First-principles data

Compound	Case	Method	Remark	Detachment energy of one atom to an isolated adatom [eV]
Fe_3 cluster adsorbed on the α-cristobalite SiO2(101) surface at a coverage of 4.9 single silanols/nm²	lowest form found, unreacted with the surface	rev-vdW-DF2	the same calculation in r2SCAN+rVV10 missed its lab check; may include a change of the surface itself; rests on an intact structure that is metastable against reacting with the surface	2.09